Simulation summary

Zr<sub>3</sub>Mo<sub>2</sub> (R-3m, #166) by SevenNet-0 (machine-learned potential) → average volume per atom 19.7 Å³ per atom
NbMoAs<sub>2</sub> (P3m1, #156) by DFT (r2SCAN) → average volume per atom 16.9 Å³ per atom